* CH2CHCHC/W(110): rev-vdW-DF2 d(C_ads–W_surf), shortest 2.03 Å, d(H_ads–W_surf), shortest 2.02 Å, d_max(C-C) within the adsorbate 1.53 Å, max. C-H bond length (adsorbate) 1.16 Å